{"formula": "gaseous MoHCl3", "xc": "PBE0-D3(BJ)", "Mo-H distance (centre to ligand) [Å]": 1.649, "Mo-Cl distance (centre to ligand) [Å]": 2.226, "intrinsic atomic orbital charge on the central Mo [e]": 1.00, "Bader charge on the central Mo [e]": 1.71}
{"formula": "gas-phase insertion MoH2Cp2 + SiF2 → MoH(SiHF2)Cp2", "xc": "ωB97X-D3(BJ)", "Mo-H distance (reacting bond in the first reactant) [Å]": 1.67, "Mo-H Mayer bond order (reacting bond in the first reactant)": 0.84, "Hirshfeld charge on the Mo in the first reactant [e]": 0.35}
{"formula": "gaseous MoH2F3", "case": "name: trifluorodihydridomolybdenum", "xc": "ωB97X-D3(BJ)", "Mo-H distance (center to ligand) [Å]": 1.641, "shortest Mo-F distance (center to ligand) [Å]": 1.837, "longest Mo-F distance (center to ligand) [Å]": 1.867, "smallest F-Mo-F angle [degrees]": 110, "largest F-Mo-F angle [degrees]": 119, "smallest F-Mo-H angle [degrees]": 79}
{"formula": "gaseous MoHF5", "case": "name: pentafluorohydridomolybdenum", "xc": "ωB97X-D3(BJ)", "Mo-H distance [Å]": 1.646, "Mo-F distance (center to ligand) [Å]": 1.829, "smallest F-Mo-F angle [degrees]": 81, "largest F-Mo-F angle [degrees]": 143, "smallest F-Mo-H angle [degrees]": 73, "largest F-Mo-H angle [degrees]": 130}